Computed values

| formula | functional | remark | result |
|---|---|---|---|
| AlGaN2(110) [wurtzite (10-10)] on top of zirconium disulfide (0001) | r²SCAN+rVV10 | - | interfacial work of separation 0.48 J m⁻²; minimum atom–atom distance between film and substrate 2.47 Å; interface dipole 0.00 eV |
| film of LaRh3 on aluminum nitride (0001) | r²SCAN with HSE06 band edges | this method failed its lab check | electron barrier height 2.55 eV; hole barrier height 3.06 eV |